DFT results

Formula & Theory & Remark & Result \\
\hline
non-crystalline Ti$_{0.47}$Zn$_{0.34}$Nb$_{0.19}$O$_{x}$ & r2SCAN+rVV10 & a learned potential made the glass & mean Born charge (Nb) 6.29 e; mean Born charge (O) -2.51 e; mean Born charge (Ti) 5.08 e; mean Born charge (Zn) 2.36 e \\
non-crystalline Ge–Te–Se–S (20 at.% Ge, 30 at.% Te, 25 at.% Se and 25 at.% S) & r2SCAN+rVV10 & a learned potential made the glass & mean Born charge (Ge) 2.65 e; mean Born charge (S) -1.49 e; mean Born charge (Se) -1.07 e; mean Born charge (Te) 0.37 e \\